Relaxed structures from a DFT study of Ni(C2H5)Cl adsorbed on Al-terminated Ni2Al3(10-11)

They can include metastable forms and reference structures, such as a clean host or a free molecule. Learned potentials proposed many of the starting structures, and made any amorphous part.

A slab (Al60C2ClH5Ni31), relaxed in rev-vdW-DF2 with the first 50 atoms held:
99
Lattice="11.7163 0 0 -5.5533 10.3166 0 0 0 25" pbc="T T F"
Al 5.361 1.13 6
Al 1.908 3.193 6
Al -1.546 5.256 6
Al 6.716 7.32 6
Al 3.262 9.383 6
Al 2.685 0.572 6.107
Al 8.154 1.882 6.054
Al -0.769 2.635 6.107
Al 4.7 3.946 6.054
Al 7.493 4.698 6.107
Al 1.246 6.009 6.054
Al 4.039 6.762 6.107
Al -2.208 8.072 6.054
Al 0.585 8.825 6.107
Al 6.055 10.136 6.054
Ni 9.837 0.777 7.418
Ni 6.383 2.841 7.418
Ni 2.929 4.904 7.418
Ni -0.524 6.967 7.418
Ni -3.978 9.031 7.418
Ni 7.162 0.221 7.528
Ni 3.708 2.284 7.528
Ni 0.254 4.348 7.528
Ni -3.2 6.411 7.528
Ni 5.063 8.474 7.528
Al 2.598 0.427 8.839
Al -0.856 2.49 8.839
Al 7.407 4.553 8.839
Al 3.953 6.617 8.839
Al 0.499 8.68 8.839
Al 5.391 1.179 8.892
Al 8.184 1.932 8.946
Al 1.937 3.243 8.892
Al 4.73 3.995 8.946
Al -1.517 5.306 8.892
Al 1.276 6.059 8.946
Al 6.746 7.369 8.892
Al -2.178 8.122 8.946
Al 3.292 9.433 8.892
Al 6.085 10.185 8.946
Ni 7.074 0.074 10.257
Ni 3.62 2.138 10.257
Ni 0.166 4.201 10.257
Ni -3.287 6.264 10.257
Ni 4.975 8.328 10.257
Ni 0.945 1.582 10.366
Ni 9.207 3.645 10.366
Ni 5.753 5.708 10.366
Ni 2.299 7.771 10.366
Ni -1.155 9.835 10.366
Al 8.099 1.802 11.631
Al 4.656 3.859 11.632
Al 1.203 5.93 11.639
Al 6.005 10.061 11.64
Al 2.607 0.448 11.702
Al -0.851 2.511 11.711
Al -1.461 5.347 11.743
Al 3.969 6.632 11.711
Al 6.754 7.438 11.743
Al -2.267 7.973 11.694
Al 0.513 8.697 11.701
Al 5.413 1.216 11.765
Al 1.96 3.28 11.776
Al 7.45 4.626 11.788
Al 3.314 9.471 11.777
Ni 0.815 1.412 13.201
Ni 9.066 3.447 13.199
Ni 5.645 5.493 13.195
Ni -0.484 7.092 13.249
Ni 2.211 7.576 13.2
Ni -1.256 9.665 13.208
Ni 9.913 0.839 13.273
Ni 6.426 2.909 13.254
Ni 2.947 4.999 13.271
Ni -3.887 9.124 13.253
Al 2.706 0.667 14.45
Al 7.995 1.565 14.389
Al -0.765 2.769 14.444
Al 4.5 3.66 14.389
Al -1.745 5.357 14.378
Al 0.998 5.735 14.403
Al 4.152 6.825 14.447
Al 6.896 7.193 14.38
Al 0.662 8.893 14.447
Al 5.931 9.79 14.405
Al 5.35 1.115 14.47
Al 1.852 3.199 14.483
Al 3.296 9.334 14.484
Al -2.232 8.026 14.703
Al 7.389 4.532 14.769
Ni -3.281 6.283 15.921
C 7.35 4.472 16.843
H 7.686 2.316 17.028
Cl -2.187 8.039 17.031
H 6.267 4.439 17.067
H 9.159 3.295 17.221
C 8.079 3.265 17.442
H 7.67 5.381 17.436
H 7.969 3.197 18.537

A slab (Al60C2ClH5Ni31), relaxed in rev-vdW-DF2 with the first 50 atoms held:
99
Lattice="11.7163 0 0 -5.5533 10.3166 0 0 0 25" pbc="T T F"
Al 5.361 1.13 6
Al 1.908 3.193 6
Al -1.546 5.256 6
Al 6.716 7.32 6
Al 3.262 9.383 6
Al 2.685 0.572 6.107
Al 8.154 1.882 6.054
Al -0.769 2.635 6.107
Al 4.7 3.946 6.054
Al 7.493 4.698 6.107
Al 1.246 6.009 6.054
Al 4.039 6.762 6.107
Al -2.208 8.072 6.054
Al 0.585 8.825 6.107
Al 6.055 10.136 6.054
Ni 9.837 0.777 7.418
Ni 6.383 2.841 7.418
Ni 2.929 4.904 7.418
Ni -0.524 6.967 7.418
Ni -3.978 9.031 7.418
Ni 7.162 0.221 7.528
Ni 3.708 2.284 7.528
Ni 0.254 4.348 7.528
Ni -3.2 6.411 7.528
Ni 5.063 8.474 7.528
Al 2.598 0.427 8.839
Al -0.856 2.49 8.839
Al 7.407 4.553 8.839
Al 3.953 6.617 8.839
Al 0.499 8.68 8.839
Al 5.391 1.179 8.892
Al 8.184 1.932 8.946
Al 1.937 3.243 8.892
Al 4.73 3.995 8.946
Al -1.517 5.306 8.892
Al 1.276 6.059 8.946
Al 6.746 7.369 8.892
Al -2.178 8.122 8.946
Al 3.292 9.433 8.892
Al 6.085 10.185 8.946
Ni 7.074 0.074 10.257
Ni 3.62 2.138 10.257
Ni 0.166 4.201 10.257
Ni -3.287 6.264 10.257
Ni 4.975 8.328 10.257
Ni 0.945 1.582 10.366
Ni 9.207 3.645 10.366
Ni 5.753 5.708 10.366
Ni 2.299 7.771 10.366
Ni -1.155 9.835 10.366
Al 8.108 1.805 11.643
Al 4.645 3.861 11.635
Al 1.199 5.92 11.636
Al -2.253 7.995 11.643
Al 2.608 0.439 11.694
Al -0.846 2.51 11.702
Al 7.412 4.572 11.705
Al 6.8 7.411 11.743
Al 0.513 8.695 11.707
Al 3.302 9.5 11.744
Al 5.992 10.031 11.713
Al 5.415 1.218 11.776
Al 1.957 3.275 11.766
Al -1.494 5.346 11.775
Al 3.989 6.677 11.763
Ni 0.841 1.406 13.215
Ni 9.079 3.484 13.198
Ni 5.613 5.513 13.194
Ni 2.196 7.558 13.197
Ni -1.236 9.644 13.201
Ni 9.934 0.87 13.255
Ni 6.462 2.909 13.273
Ni 2.967 4.969 13.254
Ni -0.501 7.068 13.274
Ni -3.941 9.161 13.255
Al 2.771 0.653 14.426
Al 8.04 1.548 14.405
Al -0.748 2.736 14.444
Al 4.544 3.635 14.4
Al 7.501 4.841 14.441
Al 1.052 5.735 14.404
Al 6.522 7.435 14.377
Al -2.452 7.807 14.404
Al 0.707 8.897 14.445
Al 3.457 9.269 14.38
Al 5.405 1.087 14.483
Al 1.891 3.182 14.472
Al -1.598 5.269 14.482
Al 3.956 6.612 14.682
Al 6.048 10.121 14.813
Ni 4.977 8.337 15.925
C 6.071 10.159 16.882
Cl 3.955 6.537 17.012
H 11.152 0.811 17.128
H 1.966 0.527 17.162
H -3.777 9.081 17.262
H 5.389 9.443 17.436
C -4.258 10.04 17.519
H -4.283 10.111 18.619

A slab (Al60C2ClH5Ni31), relaxed in rev-vdW-DF2 with the first 50 atoms held:
99
Lattice="11.7163 0 0 -5.5533 10.3166 0 0 0 25" pbc="T T F"
Al 5.361 1.13 6
Al 1.908 3.193 6
Al -1.546 5.256 6
Al 6.716 7.32 6
Al 3.262 9.383 6
Al 2.685 0.572 6.107
Al 8.154 1.882 6.054
Al -0.769 2.635 6.107
Al 4.7 3.946 6.054
Al 7.493 4.698 6.107
Al 1.246 6.009 6.054
Al 4.039 6.762 6.107
Al -2.208 8.072 6.054
Al 0.585 8.825 6.107
Al 6.055 10.136 6.054
Ni 9.837 0.777 7.418
Ni 6.383 2.841 7.418
Ni 2.929 4.904 7.418
Ni -0.524 6.967 7.418
Ni -3.978 9.031 7.418
Ni 7.162 0.221 7.528
Ni 3.708 2.284 7.528
Ni 0.254 4.348 7.528
Ni -3.2 6.411 7.528
Ni 5.063 8.474 7.528
Al 2.598 0.427 8.839
Al -0.856 2.49 8.839
Al 7.407 4.553 8.839
Al 3.953 6.617 8.839
Al 0.499 8.68 8.839
Al 5.391 1.179 8.892
Al 8.184 1.932 8.946
Al 1.937 3.243 8.892
Al 4.73 3.995 8.946
Al -1.517 5.306 8.892
Al 1.276 6.059 8.946
Al 6.746 7.369 8.892
Al -2.178 8.122 8.946
Al 3.292 9.433 8.892
Al 6.085 10.185 8.946
Ni 7.074 0.074 10.257
Ni 3.62 2.138 10.257
Ni 0.166 4.201 10.257
Ni -3.287 6.264 10.257
Ni 4.975 8.328 10.257
Ni 0.945 1.582 10.366
Ni 9.207 3.645 10.366
Ni 5.753 5.708 10.366
Ni 2.299 7.771 10.366
Ni -1.155 9.835 10.366
Al 4.665 3.848 11.644
Al 1.195 5.916 11.635
Al -2.263 7.986 11.644
Al 5.987 10.058 11.633
Al 2.598 0.433 11.687
Al 8.089 1.778 11.684
Al -0.846 2.505 11.695
Al 7.411 4.568 11.707
Al 3.963 6.622 11.691
Al 0.515 8.707 11.716
Al 5.405 1.208 11.829
Al 1.968 3.279 11.767
Al -1.494 5.348 11.76
Al 6.764 7.413 11.762
Al 3.313 9.457 11.814
Ni 9.881 0.884 13.241
Ni 0.846 1.399 13.176
Ni 9.106 3.476 13.173
Ni 5.633 5.545 13.188
Ni 2.189 7.575 13.153
Ni -1.263 9.656 13.186
Ni 6.455 2.916 13.282
Ni 2.996 4.975 13.263
Ni -0.483 7.039 13.269
Ni -3.955 9.119 13.261
Al 2.734 0.638 14.417
Al -0.722 2.687 14.448
Al 4.572 3.669 14.417
Al 1.102 5.739 14.411
Al 4.061 6.871 14.437
Al -2.371 7.831 14.423
Al 5.845 9.877 14.402
Al 1.917 3.166 14.469
Al 7.511 4.756 14.46
Al -1.566 5.239 14.461
Al 6.699 7.309 14.462
Al 0.603 8.82 14.472
Al 5.39 1.095 14.631
Al 8.109 1.773 14.612
Al 3.179 9.42 14.564
Ni 7.012 0.096 15.965
H 4.365 0.262 16.89
Cl 8.365 1.973 16.867
C 5.397 0.599 17.053
H 5.394 1.624 17.445
H 1.58 9.468 17.474
C 0.621 9.942 17.941
H 0.033 9.054 18.209
H 6.57 0.106 18.845

A slab (Al60C2ClH5Ni31), relaxed in rev-vdW-DF2 with the first 50 atoms held:
99
Lattice="11.7163 0 0 -5.5533 10.3166 0 0 0 25" pbc="T T F"
Al 5.361 1.13 6
Al 1.908 3.193 6
Al -1.546 5.256 6
Al 6.716 7.32 6
Al 3.262 9.383 6
Al 2.685 0.572 6.107
Al 8.154 1.882 6.054
Al -0.769 2.635 6.107
Al 4.7 3.946 6.054
Al 7.493 4.698 6.107
Al 1.246 6.009 6.054
Al 4.039 6.762 6.107
Al -2.208 8.072 6.054
Al 0.585 8.825 6.107
Al 6.055 10.136 6.054
Ni 9.837 0.777 7.418
Ni 6.383 2.841 7.418
Ni 2.929 4.904 7.418
Ni -0.524 6.967 7.418
Ni -3.978 9.031 7.418
Ni 7.162 0.221 7.528
Ni 3.708 2.284 7.528
Ni 0.254 4.348 7.528
Ni -3.2 6.411 7.528
Ni 5.063 8.474 7.528
Al 2.598 0.427 8.839
Al -0.856 2.49 8.839
Al 7.407 4.553 8.839
Al 3.953 6.617 8.839
Al 0.499 8.68 8.839
Al 5.391 1.179 8.892
Al 8.184 1.932 8.946
Al 1.937 3.243 8.892
Al 4.73 3.995 8.946
Al -1.517 5.306 8.892
Al 1.276 6.059 8.946
Al 6.746 7.369 8.892
Al -2.178 8.122 8.946
Al 3.292 9.433 8.892
Al 6.085 10.185 8.946
Ni 7.074 0.074 10.257
Ni 3.62 2.138 10.257
Ni 0.166 4.201 10.257
Ni -3.287 6.264 10.257
Ni 4.975 8.328 10.257
Ni 0.945 1.582 10.366
Ni 9.207 3.645 10.366
Ni 5.753 5.708 10.366
Ni 2.299 7.771 10.366
Ni -1.155 9.835 10.366
Al 8.097 1.805 11.65
Al 1.204 5.927 11.634
Al -2.257 7.98 11.635
Al 6.006 10.045 11.641
Al 2.625 0.475 11.745
Al -0.851 2.501 11.701
Al 4.636 3.846 11.689
Al 7.418 4.565 11.708
Al 3.966 6.64 11.699
Al 0.512 8.696 11.7
Al 5.426 1.218 11.771
Al 1.944 3.296 11.775
Al -1.49 5.34 11.771
Al 6.769 7.403 11.766
Al 3.314 9.478 11.771
Ni 0.833 1.385 13.177
Ni 9.121 3.457 13.207
Ni 3.01 5.008 13.233
Ni 5.649 5.529 13.197
Ni 2.181 7.603 13.188
Ni -1.27 9.641 13.167
Ni 9.871 0.875 13.282
Ni 6.409 2.946 13.275
Ni -0.452 7.03 13.264
Ni -3.932 9.092 13.272
Al 7.946 1.631 14.424
Al -0.65 2.728 14.442
Al 1.112 5.668 14.393
Al -2.342 7.796 14.417
Al 0.604 8.913 14.442
Al 5.881 9.867 14.416
Al 5.254 1.164 14.476
Al 2.066 3.101 14.456
Al 7.544 4.749 14.462
Al -1.542 5.236 14.477
Al 4.06 6.837 14.451
Al 6.708 7.291 14.467
Al 3.223 9.382 14.473
Al 2.652 0.503 14.564
Al 4.623 3.861 14.67
Ni 3.66 1.988 15.977
H -1.2 9.053 16.821
Cl 4.757 3.999 16.933
H -2.9 9.333 17.278
C 3.939 0.777 17.492
C -1.858 9.594 17.531
H 4.942 1.024 17.879
H 3.204 1.309 18.135
H -1.651 9.158 18.525

A slab (Al60C2ClH5Ni31), relaxed in rev-vdW-DF2 with the first 50 atoms held:
99
Lattice="11.7163 0 0 -5.5533 10.3166 0 0 0 25" pbc="T T F"
Al 5.361 1.13 6
Al 1.908 3.193 6
Al -1.546 5.256 6
Al 6.716 7.32 6
Al 3.262 9.383 6
Al 2.685 0.572 6.107
Al 8.154 1.882 6.054
Al -0.769 2.635 6.107
Al 4.7 3.946 6.054
Al 7.493 4.698 6.107
Al 1.246 6.009 6.054
Al 4.039 6.762 6.107
Al -2.208 8.072 6.054
Al 0.585 8.825 6.107
Al 6.055 10.136 6.054
Ni 9.837 0.777 7.418
Ni 6.383 2.841 7.418
Ni 2.929 4.904 7.418
Ni -0.524 6.967 7.418
Ni -3.978 9.031 7.418
Ni 7.162 0.221 7.528
Ni 3.708 2.284 7.528
Ni 0.254 4.348 7.528
Ni -3.2 6.411 7.528
Ni 5.063 8.474 7.528
Al 2.598 0.427 8.839
Al -0.856 2.49 8.839
Al 7.407 4.553 8.839
Al 3.953 6.617 8.839
Al 0.499 8.68 8.839
Al 5.391 1.179 8.892
Al 8.184 1.932 8.946
Al 1.937 3.243 8.892
Al 4.73 3.995 8.946
Al -1.517 5.306 8.892
Al 1.276 6.059 8.946
Al 6.746 7.369 8.892
Al -2.178 8.122 8.946
Al 3.292 9.433 8.892
Al 6.085 10.185 8.946
Ni 7.074 0.074 10.257
Ni 3.62 2.138 10.257
Ni 0.166 4.201 10.257
Ni -3.287 6.264 10.257
Ni 4.975 8.328 10.257
Ni 0.945 1.582 10.366
Ni 9.207 3.645 10.366
Ni 5.753 5.708 10.366
Ni 2.299 7.771 10.366
Ni -1.155 9.835 10.366
Al 8.112 1.803 11.64
Al 1.198 5.934 11.639
Al -2.263 7.992 11.632
Al 6.01 10.049 11.631
Al 5.447 1.22 11.744
Al -0.84 2.504 11.711
Al 1.946 3.311 11.743
Al 4.641 3.846 11.694
Al 7.421 4.571 11.703
Al 3.961 6.637 11.701
Al 0.504 8.701 11.711
Al 2.641 0.499 11.788
Al -1.495 5.344 11.776
Al 6.767 7.406 11.765
Al 3.315 9.47 11.777
Ni 0.837 1.363 13.199
Ni 9.119 3.45 13.201
Ni 3.02 4.998 13.249
Ni 5.652 5.538 13.208
Ni 2.169 7.601 13.2
Ni -1.293 9.637 13.195
Ni 9.855 0.873 13.273
Ni 6.422 2.965 13.253
Ni -0.449 7.028 13.271
Ni -3.939 9.1 13.254
Al 5.164 1.228 14.38
Al 7.908 1.61 14.405
Al -0.654 2.702 14.444
Al 2.089 3.066 14.379
Al 1.122 5.66 14.403
Al 4.063 6.861 14.447
Al -2.364 7.761 14.389
Al 0.587 8.954 14.447
Al 5.85 9.845 14.388
Al 7.567 4.762 14.45
Al -1.515 5.21 14.483
Al 6.709 7.302 14.47
Al 3.202 9.389 14.484
Al 4.67 3.902 14.704
Al 2.587 0.401 14.769
Ni 3.631 2.151 15.921
C 2.548 0.334 16.842
Cl 4.66 3.947 17.032
H -5.06 9.91 17.014
H -2.515 9.686 17.067
H 0.645 1.355 17.215
C 1.136 0.393 17.434
H 3.188 1.052 17.439
H 1.124 0.259 18.529
